Y3Ni2Al6 in Im-3m | r²SCAN | Ni–Al nearest-neighbor distance: 2.54 Å | Y–Al nearest-neighbor distance: 3.09 Å
Ca3ReH7 in P6_3/mmc | r²SCAN | Re–H nearest-neighbor distance: 1.78 Å | Ca–H nearest-neighbor distance: 2.25 Å
delta-Eu2Si2O7 in Pnma | r²SCAN | Si–O nearest-neighbor distance: 1.60 Å | Eu–O nearest-neighbor distance: 2.28 Å
NaCdPO4 in Pnma | r²SCAN | P–O nearest-neighbor distance: 1.53 Å | Cd–O nearest-neighbor distance: 2.23 Å | Na–O nearest-neighbor distance: 2.33 Å
NaLi2VS4 in I-42m | r²SCAN | V–S nearest-neighbor distance: 2.15 Å | Li–S nearest-neighbor distance: 2.46 Å | Na–S nearest-neighbor distance: 2.81 Å
ScTi2Sb in Cmcm | r²SCAN | shortest Ti–Ti bond length: 2.85 Å | Sc–Sb nearest-neighbor distance: 2.92 Å
MnPtZn2 in Pmmn | r²SCAN | Mn–Zn nearest-neighbor distance: 2.65 Å | Pt–Zn nearest-neighbor distance: 2.66 Å
Sc3Pd4Sn in P4/mmm | r²SCAN | Sc–Pd nearest-neighbor distance: 2.81 Å | Pd–Sn nearest-neighbor distance: 2.88 Å
MnFeCl6 in C2/m | r2SCAN+U+rVV10 | Fe–Cl nearest-neighbor distance: 2.31 Å | Mn–Cl nearest-neighbor distance: 2.31 Å
Rb2SrRu2O7 in I4/mmm | r²SCAN | Ru–O nearest-neighbor distance: 1.84 Å | Sr–O nearest-neighbor distance: 2.71 Å | Rb–O nearest-neighbor distance: 2.79 Å
La3Ir2CuIn3 in P-62m | r²SCAN | Cu–In nearest-neighbor distance: 2.78 Å | Ir–In nearest-neighbor distance: 2.94 Å | La–Ir nearest-neighbor distance: 3.09 Å
Bi2MnFeO6 in P1 | r2SCAN+U | Mn–O nearest-neighbor distance: 1.91 Å | Fe–O nearest-neighbor distance: 1.94 Å | Bi–O nearest-neighbor distance: 2.22 Å